First-principles data

Calculations on ordered Na<sub>0.25</sub>Li<sub>1.75</sub>O (space group Imm2, No. 44) with DFT (LDA) (remark: doubtful: it includes the strain energy of another functional's geometry) yield an alloy formation enthalpy from the P42/mnm parent compounds Li<sub>2</sub>O and Na<sub>2</sub>O of 24.79 meV per atom.